First-principles data

| crystal | case | functional | remark | result |
|---|---|---|---|---|
| vitreous Zr<sub>2</sub>Al<sub>2</sub>O<sub>7</sub> | reaction Al-O + HF → Al-F + H-O of one molecule with one Al-O bond, at one 1.75 Å bond picked for a low transition state, with the attacked Al bonded to 4 O, and the leaving O to 2 Al and 1 Zr at angles of 108° and 112° to the bond, in the product | r²SCAN+rVV10 | a learned potential made the glass; other bonds change too; the molecule falls apart with no barrier; the attacked bond doesn't fully break | Bader atomic charge Q of the attacked aluminum centre 2.52 e; leaving O Bader charge -1.48 e; Bader charge on the F atom of the molecule -0.88 e; AIM charge on the hydrogen atom being transferred 0.64 e |
| vitreous Al<sub>2</sub>SiO<sub>5</sub> | reaction Al-O + HF → Al-F + H-O of one molecule with one Al-O bond, at one 1.7 Å bond picked for a low transition state and for a low product, with the attacked Al bonded to 4 O, and the leaving O to 2 Al at an angle of 126° to the bond, in the product | r²SCAN+rVV10 | a learned potential made the glass; other bonds change too; the molecule falls apart with no barrier; the attacked bond doesn't fully break | Bader atomic charge Q of the attacked aluminum centre 2.53 e; leaving O Bader charge -1.51 e; Bader charge on the F atom of the molecule -0.90 e; AIM charge on the hydrogen atom being transferred 0.68 e |
| vitreous Al<sub>3</sub>O<sub>3</sub>N | reaction Al-O + H2O → Al-OH + H-O of one molecule with one Al-O bond, at one 1.72 Å bond picked as typical, with the attacked Al bonded to 3 O and 1 N, and the leaving O to 3 Al at angles of 109° and 144° to the bond, with the molecule beside it, before it reacts | r²SCAN+rVV10 | a learned potential made the glass; other bonds change too | Bader atomic charge Q of the attacked aluminum centre 2.46 e; leaving O Bader charge -1.66 e; Bader charge on the O atom of the molecule -1.44 e; AIM charge on the hydrogen atom being transferred 0.64 e |
| vitreous Al<sub>2</sub>O<sub>3</sub> | reaction Al-O + H2O → Al-OH + H-O of one molecule with one Al-O bond, at one 1.95 Å bond picked as typical, with the attacked Al bonded to 5 O, and the leaving O to 3 Al at angles of 98° and 121° to the bond, before the molecule comes | r²SCAN+rVV10 | a learned potential made the glass | Bader atomic charge Q of the attacked aluminum centre 2.51 e; leaving O Bader charge -1.66 e |
| amorphous AlN | reaction Al-N + NH3 → Al-NH2 + H-N of one molecule with one Al-N bond, at one 2.06 Å bond picked for a low transition state, with the attacked Al bonded to 5 N, and the leaving N to 4 Al at angles of 99°, 116° and 137° to the bond, before the molecule comes | r²SCAN+rVV10 | a learned potential made the glass | Bader atomic charge Q of the attacked aluminum centre 2.43 e; leaving N Bader charge -2.38 e |
| amorphous MgAl2O4 | reaction Al-O + H2O → Al-OH + H-O of one molecule with one Al-O bond, at one 1.82 Å bond picked as typical, with the attacked Al bonded to 5 O, and the leaving O to 2 Al and 1 Mg at angles of 98° and 116° to the bond, in the product | r²SCAN+rVV10 | a learned potential made the glass; other bonds change too; the molecule falls apart with no barrier | Bader atomic charge Q of the attacked aluminum centre 2.49 e; leaving O Bader charge -1.54 e; Bader charge on the O atom of the molecule -1.49 e; AIM charge on the hydrogen atom being transferred 0.65 e |